First-principles data

## C12H12I4CuN2 (P-1)
r²SCAN+D3(BJ) results
formation energy per atom: -0.2 eV atom⁻¹

## C18H14O2S2 (P-1), under 1 GPa
r²SCAN+D3(BJ) results
largest H–ligand distance in the first coordination shell: 1.110 Å
ΔV/V: -6.391 %

## fluorite-type CoSi2
WC results
elastic modulus C44: 92.21 GPa
ν_VRH: 0.334
speed of sound (longitudinal, polycrystalline): 7.541 km/s
shear sound speed (polycrystalline): 3.764 km/s
Debye temperature ΘD from the average sound velocity: 541.1 K
experimental value: C44 = 84 GPa (single crystal, 298 K, ultrasonic), Debye temperature = 510 K

## CuNi4Pt5 (P4/mmm)
r²SCAN+rVV10 results
total magnetic moment per atom: 0.5 Bohr magnetons per atom

## ordered CaHf0.5Ti0.5O3 (I4/m)
DFT-HSE06 results
atomic volume: 12 Å³ per atom

## HfSi (Fm-3m)
DFT-HSE06 results
remark: doubtful: it includes the strain energy of another functional's geometry
formation energy per atom: -0.6 eV atom⁻¹
experimental value: HfSi (Pnma): formation enthalpy = -142 kJ/mol, or -0.737 eV/atom (298 K)

## InV2N (P6_3/mmc)
DFT-PBEsol results
elastic modulus C33: 287.1 GPa
elastic modulus C44: 102.9 GPa
ν_VRH: 0.275
speed of sound (longitudinal, polycrystalline): 6.271 km/s
shear sound speed (polycrystalline): 3.493 km/s
Debye temperature ΘD from the average sound velocity: 495.3 K

## CaSr2Cl6 (C2/m)
DFT-PBEsol results
electron band mass: 1.00 m_e

## InGaO3 (P2/m)
DFT-PBEsol results
calculated electronic band gap: 0.6 eV
experimental value: InGaO3 (β-Ga2O3 type, C2/m): band gap = 3.3 eV (approximate)

## Sn2MgSe3 (C2/m), ordered Imm2 structure
CAM-B3LYP results
remark: doubtful: it includes the strain energy of another functional's geometry
energy difference ΔE with respect to the Immm ordered configuration: 0.019 meV per atom

## TlRhNbLi (F-43m)
DFT-HSE06 results
mass per unit volume: 10.68 g/cc
mean NN distance: 2.739 Å
a-axis lattice constant: 6.326 Å
Tl-site bond length averaged over the 8 nearest neighbours: 2.739 Å

## ordered Mg0.5Cd0.25Hg0.25Te (I-4), (001) in-plane biaxial strain of -1.5%
TASK results
hole effective mass (harmonic mean over directions): 0.395 m_e

## ilmenite-type ZnGeO3 (R-3)
GLLB-SC results
hole effective mass (harmonic mean over directions): 2.321 m_e

## NbPt2SSe5 (P3m1), at 2 GPa
HSE06+D3(BJ) results
calculated electronic band gap: 0.0 eV

## BaOsF6 (R-3m)
SevenNet-l3i5 (machine-learned potential) results
bulk modulus K: 46 GPa

## NiCu5V2 (P-4m2)
SevenNet-l3i5 (machine-learned potential) results
atomic volume: 12 Å³ per atom

## Sr2ZnAg4Ga3 (P-4m2)
DFT-PBEsol results
atomic volume: 21 Å³ per atom

## Ga6AuLa (P4/mmm)
vdW-DF3-opt2 results
average DOS within approximately ±0.2 eV of the Fermi level: 0.291 states/eV per atom

## Al4In2As3Sb3 (P3m1)
PET-OMAD-S+D3(BJ) (machine-learned potential) results
remark: without LO-TO splitting
highest Γ-point phonon frequency: 362 1/cm

## ScHf2In3 (Cmmm)
PET-MAD-S 1.6 (machine-learned potential) results
remark: without LO-TO splitting
highest Γ-point phonon frequency: 217 1/cm

## ordered Sr0.5Ca1.5ZnNAs (Pm)
DFT-r2SCAN results
energy at which optical absorption first reaches 10 per micrometre: 2.430 eV
R(589 nm): 29.60 %
589 nm refractive index: 3.385
optical extinction coefficient at a wavelength of 589 nm: 0.080
193 nm refractive index: 1.734
optical extinction coefficient at a wavelength of 193 nm: 1.725

## WV2Si6 (C222), +1% uniaxial deformation along [001]
MACE-MPA-0 (machine-learned potential) results
energy relative to the unstrained structure: 1.615 meV per atom
uniaxial tensile stress (negative in compression): 3.987 GPa

## W4Se5O3 (Cm)
rev-vdW-DF2 results
formation energy per atom: -1.0 eV atom⁻¹

## Ba4PI5 (Immm)
DFT-HSE06 results
calculated Eg^dir: 2.297 eV